Computed values

## OH-terminated amorphous SiO2 (4.1 OH nm⁻²), reaction [C5H7O2]* + MoO2Cl2 → Cl* + [C5H7O2]MoO2Cl* at a full inhibitor layer of acetylacetone (enol) (bound by Hacac → C5H7O2* + H*; 0.7 per nm²), 1.45 nm² cell, gas at 10 Pa
transition-state theory on rev-vdW-DF2//r2SCAN+rVV10 results
remark: not checked against measurements; one patch of a glass that a learned potential made; the product can fall back, so it assumes a further step that takes 1 s; the slab has a lower form; with estimated vibrations
log10(r_net / s⁻¹) per site at 250 °C, competing reactions neglected: -19.5
log10(r_net / s⁻¹) per site at 400 °C, competing reactions neglected: -18.2
log10(r_net / s⁻¹) per site at 550 °C, competing reactions neglected: -17.3